GGA-PBEsol gives nitrogen atoms inserted at random interstitial positions in zirconium trialuminide (Al$_3$Zr) (space group I4/mmm) (D0₂₃-type, 5.8 for every 100 host lattice sites) (remark: the interstitials may not be on their most stable site) a typical d$_{NN}$(N–N) of 3.02 Å, a typical d$_{NN}$(N→Zr) of 2.19 Å, a typical d$_{NN}$(N→Al) of 1.98 Å, a typical d$_{NN}$(Zr–Zr) of 3.97 Å, a typical d$_{NN}$(Zr→Al) of 2.81 Å and a typical d$_{NN}$(Al–Al) of 2.81 Å.